Calculated properties

Calculations on rhombohedral Pr-Pd-Zn compound Pr₂PdZn₁₆ (space group R3m) with r²SCAN yield a volume of 16.0 Å³/atom.